DFT results

When Al2SiO5(101) with a molybdenum(110) overlayer is calculated with r2SCAN+rVV10 with HSE06 band edges, the electron Schottky barrier is 2.48 eV.
We ran r2SCAN+rVV10 with HSE06 band edges on osmium(10-10)/1L-SnSe2 (remark: the sheet didn't stay whole; this method failed a lab check: a barrier's change between two contacts, against spectra) and found that its electron Schottky barrier is 0.349 eV and its hole Schottky barrier is 1.086 eV.
We ran r2SCAN+rVV10 with HSE06 band edges on P-3m1 platinum diselenide (0001)/P-3m1 platinum disulfide (0001) (remark: this method failed a lab check: a barrier's change between two metals on one substrate) and found that its electron Schottky barrier is 0.49 eV and its hole Schottky barrier is 0.71 eV.
When the interface between MgGa2 and In2AsP(110) is calculated with r2SCAN with HSE06 band edges (remark: this method failed its lab check), the electron Schottky barrier is 0.04 eV and the hole Schottky barrier is 0.71 eV.
We ran r2SCAN+rVV10 with HSE06 band edges on Fd-3m PrPt2(100) on P4/nmm Ba2OTe(001) (remark: this method failed a lab check: a barrier's change between two metals on one substrate; 4f levels left out) and found that its electron Schottky barrier is 0.43 eV and its hole Schottky barrier is 1.99 eV.
We ran r2SCAN with HSE06 band edges on the interface between TiPt8 and gallium arsenide (110) (remark: this method failed its lab check) and found that its electron Schottky barrier is 0.56 eV and its hole Schottky barrier is 0.66 eV.
We ran r2SCAN+rVV10 with HSE06 band edges on Ag(111) on TiO2-ended BaTiO3(001) (cubic perovskite structure) and found that its electron Schottky barrier is 0.10 eV.
We ran r2SCAN with HSE06 band edges on ErH2 on c-BN(110) (remark: this method failed its lab check; 4f levels left out) and found that its electron Schottky barrier is 2.74 eV and its hole Schottky barrier is 3.04 eV.
We ran HSE06 hybrid DFT on interstitial F at the PtSi(110)/Si0.5Ge0.5(111) interface (1.25×10¹⁴ per cm²) (remark: another sort of site lies lower; the Fermi level reaches a band edge; a lone dopant may differ; an idealized interface; the same calculation in r2SCAN failed its lab check) and found that its n-type Schottky barrier height is 0.98 eV and its Φ_Bp is -0.06 eV.
When the interface between yttrium monosilicide and SiGe(001) is calculated with r2SCAN with HSE06 band edges, the electron Schottky barrier is 0.55 eV and the hole Schottky barrier is 0.48 eV.
When a-Ti0.8Zr0.2O2 in contact with germanium is calculated with r2SCAN with hybrid band edges (remark: a learned potential made the glass; this method failed its lab check), the conduction band step from Ge to Ti0.8Zr0.2O2 is 1.219 eV and the valence band step from Ti0.8Zr0.2O2 to Ge is 2.943 eV.
When I4/mmm NbPd3(001) on I41/a CaZnF4(001) is calculated with r2SCAN+rVV10 with HSE06 band edges (remark: this method failed a lab check: a barrier's change between two metals on one substrate), the electron Schottky barrier is 2.57 eV and the hole Schottky barrier is 5.25 eV.
When K-terminated potassium magnesium fluoride (001) with a bismuth(0001) overlayer is calculated with r2SCAN+rVV10 with HSE06 band edges, the electron Schottky barrier is 5.55 eV.
When monolayer HfS2 on NbSe2 is calculated with r2SCAN+rVV10 with HSE06 band edges (remark: this method failed a lab check: a barrier's change between two contacts, against spectra), the electron Schottky barrier is 0.843 eV and the hole Schottky barrier is 1.21 eV.
When the interface between Hf4CuSi4 and β-Ga2O3(001) is calculated with r2SCAN with HSE06 band edges (remark: this method failed its lab check), the electron Schottky barrier is 0.04 eV and the hole Schottky barrier is 4.15 eV.
We ran r2SCAN with hybrid band edges on a-Al0.5Y0.5O1.09N0.27 in contact with 4H-SiC (remark: a learned potential made the glass; this method failed a lab check: barrier for electrons) and found that its conduction band step from 4H-SiC to Al0.5Y0.5O1.09N0.27 is 0.501 eV.